- CaIn2 in No. 194, -2.4% biaxial strain in the (0001) plane: LDA density of electronic states g(E) within roughly 0.2 eV on either side of the Fermi level 0.162 states/eV per atom, energy difference ΔE with respect to the unstrained lattice 13.38 meV/atom, ⟨σ_∥⟩ (tension positive) -3.764 GPa
- NbMo2S3Se3 in P3m1, +2.25% biaxial strain in the (0001) plane, other dimensions held: TPSS density of electronic states g(E) within roughly 0.2 eV on either side of the Fermi level 0.297 states/eV per atom
- AgCu5Sn2 in No. 6: LDA (remark: doubtful) density of electronic states g(E) within roughly 0.2 eV on either side of the Fermi level 0.278 states/eV per atom
- PbGe5C2 in No. 156: rev-vdW-DF2 density of electronic states g(E) within roughly 0.2 eV on either side of the Fermi level 0.374 states/eV per atom
- CoAg3 in Cmmm: PW91 density of electronic states g(E) within roughly 0.2 eV on either side of the Fermi level 0.733 states/eV per atom, mean magnitude of the group velocity on the Fermi surface 4.370 10⁵ m/s, spin polarization P close to the Fermi level -59.70 %, maximum local spin moment 1.804 μB
- GePb3C3Sn in No. 6, +2% biaxial strain in the (100) plane: RPBE density of electronic states g(E) within roughly 0.2 eV on either side of the Fermi level 0.179 states/eV per atom
- PbSiCSn in No. 156, on the lattice of GeSiCSn: GGA-PBE density of electronic states g(E) within roughly 0.2 eV on either side of the Fermi level 0.334 states/eV per atom
- Li2AuP in P63/mmc, +1.2% biaxial strain in the (0001) plane: LDA density of electronic states g(E) within roughly 0.2 eV on either side of the Fermi level 0.075 states/eV per atom
- Mn3Sn in I4/mmm: MS2 density of electronic states g(E) within roughly 0.2 eV on either side of the Fermi level 0.492 states/eV per atom, mean magnitude of the group velocity on the Fermi surface 3.357 10⁵ m/s, spin polarization P close to the Fermi level -69.69 %, maximum local spin moment 3.406 μB [measured: Mn3Sn (phase not stated): ordered moment = 3 μB (for Mn, approximate, non-collinear 120 degree order)]
- C15 ZrV2 in No. 227: GGA-PBE density of electronic states g(E) within roughly 0.2 eV on either side of the Fermi level 2.082 states/eV per atom
- LiCaGa in No. 187, -0.8% biaxial strain in the (0001) plane: LDA density of electronic states g(E) within roughly 0.2 eV on either side of the Fermi level 0.859 states/eV per atom
- Si5C3Ge2 in No. 119, -1.6% biaxial strain in the (001) plane: PBE+SOC density of electronic states g(E) within roughly 0.2 eV on either side of the Fermi level 0.228 states/eV per atom
- BaHfGeCl in No. 160: GGA-PBE density of electronic states g(E) within roughly 0.2 eV on either side of the Fermi level 0.623 states/eV per atom, mean magnitude of the group velocity on the Fermi surface 3.452 10⁵ m/s
- Si2CGe in No. 156: r²SCAN density of electronic states g(E) within roughly 0.2 eV on either side of the Fermi level 0.144 states/eV per atom
- NiAg2Al3 in No. 123, +1.5% biaxial strain in the (001) plane: RPBE density of electronic states g(E) within roughly 0.2 eV on either side of the Fermi level 0.247 states/eV per atom
- Laves phase RbBi2: r²SCAN (remark: doubtful: the k-mesh, or the interpolation on it, may be too coarse) density of electronic states g(E) within roughly 0.2 eV on either side of the Fermi level 0.675 states/eV per atom
- TaMoAs2Cl2 in Cm, +2.4% uniaxial strain along [001]: vdW-DF-cx density of electronic states g(E) within roughly 0.2 eV on either side of the Fermi level 0.492 states/eV per atom
- TaW6Mo in No. 10: GGA-PBE density of electronic states g(E) within roughly 0.2 eV on either side of the Fermi level 0.425 states/eV per atom
- Zr3Mo3Si2 in No. 155, -2% biaxial strain in the (0001) plane: GGA-PBE density of electronic states g(E) within roughly 0.2 eV on either side of the Fermi level 1.106 states/eV per atom
- WMoN2 in No. 194, +3% uniaxial strain along [1-100]: SCAN density of electronic states g(E) within roughly 0.2 eV on either side of the Fermi level 0.334 states/eV per atom
- NbCrN2 in P-6m2: GGA-PBEsol density of electronic states g(E) within roughly 0.2 eV on either side of the Fermi level 0.666 states/eV per atom, mean magnitude of the group velocity on the Fermi surface 2.296 10⁵ m/s, spin polarization P close to the Fermi level 40.59 %, maximum local spin moment 0.540 μB
- Ta5Ni in No. 65, at 7.5 GPa: SCAN density of electronic states g(E) within roughly 0.2 eV on either side of the Fermi level 0.834 states/eV per atom
- MoVC2 in No. 51: r²SCAN density of electronic states g(E) within roughly 0.2 eV on either side of the Fermi level 0.603 states/eV per atom
- RuCoSi4 in No. 123, at 16 GPa: r²SCAN density of electronic states g(E) within roughly 0.2 eV on either side of the Fermi level 0.319 states/eV per atom
- TiWO5 in Amm2: GGA-PBEsol density of electronic states g(E) within roughly 0.2 eV on either side of the Fermi level 0.086 states/eV per atom
- AuGaS2 in No. 156, on the lattice of AuInS2: GGA-PBEsol density of electronic states g(E) within roughly 0.2 eV on either side of the Fermi level 0.250 states/eV per atom, mean magnitude of the group velocity on the Fermi surface 3.602 10⁵ m/s
- Cu, at 1.5 GPa: LDA density of electronic states g(E) within roughly 0.2 eV on either side of the Fermi level 0.287 states/eV per atom, mean magnitude of the group velocity on the Fermi surface 11.13 10⁵ m/s
- NbWS2Se2 in No. 187, at 0.5 GPa: GFN1-xTB (tight binding) density of electronic states g(E) within roughly 0.2 eV on either side of the Fermi level 0.823 states/eV per atom
- HfVGe2 in No. 166: GGA-PBEsol density of electronic states g(E) within roughly 0.2 eV on either side of the Fermi level 0.733 states/eV per atom, mean magnitude of the group velocity on the Fermi surface 2.701 10⁵ m/s, spin polarization P close to the Fermi level 18.04 %, maximum local spin moment 0.480 μB
- W2Mo in No. 69, +1.5% uniaxial strain along [010], other dimensions held: SCAN density of electronic states g(E) within roughly 0.2 eV on either side of the Fermi level 0.455 states/eV per atom, mean magnitude of the group velocity on the Fermi surface 7.962 10⁵ m/s
- HfZrSn2Se8, sheet: LDA density of electronic states g(E) within roughly 0.2 eV on either side of the Fermi level 0.199 states/eV per atom
- Al2NP in R-3m: AM05 density of electronic states g(E) within roughly 0.2 eV on either side of the Fermi level 0.205 states/eV per atom, mean magnitude of the group velocity on the Fermi surface 8.179 10⁵ m/s